[DFT-LDA] CuNi2PdSc4 (No. 166): near-Fermi-level density of states (DOS, window half-width ≈ 0.2 eV) = 0.682 states/eV per atom
[GGA-PBEsol] PbNiPtCd (No. 216): elastic stiffness c44 = 30.76 GPa, Poisson's ratio ν_H in the Hill approximation = 0.452
[HSE] Ag2Mg2Ca (No. 139): lowest Γ-point phonon frequency excluding acoustic modes (imaginary reported as negative) = 78.44 cm⁻¹
[r²SCAN] LaY3Pd4O10 (Pm): shortest Pd–X distance (X in the first shell) = 2.009 angstrom, longest Pd–X distance (X = first-shell neighbor) = 2.064 angstrom
[GGA-PBEsol] rhombohedral FeBiO3, +2% equibiaxial strain in (10-10): lowest Γ-point phonon frequency excluding acoustic modes (imaginary reported as negative) = 82.16 cm⁻¹
[r2SCAN+D3(BJ)] AlNaCs2Cl6 (No. 225): static dielectric constant = 6
[HISS] beta-ZrSi, uniaxially strained by +2.4% along [010]: lowest Γ-point phonon frequency excluding acoustic modes (imaginary reported as negative) = 164.7 cm⁻¹
[MACE-MPA-0 (machine-learned potential)] V2NbC2 (No. 166): G_VRH = 112.5 GPa, Young's modulus E in the Hill approximation = 290.2 GPa, elastic stiffness c11 = 420.2 GPa, elastic stiffness c12 = 110.4 GPa, elastic stiffness c13 = 151.4 GPa, elastic stiffness c33 = 401.2 GPa
[optB88-vdW] Cu2CdO3 (No. 59): formation energy per atom = -0.9 eV per atom
[HSE] SnCu2Te3 (No. 44) (remark: doubtful): calculated electronic band gap = 0.3 eV
[HSE] Mg7S2Se3Te2 (No. 160), +1% equibiaxial strain in (0001): calculated minimum direct band gap = 2.284 eV
[GGA-PBEsol] LaPdPb2Si (I4mm), on the lattice of LaPdGe2Si: lowest Γ-point phonon frequency excluding acoustic modes (imaginary reported as negative) = 87.39 cm⁻¹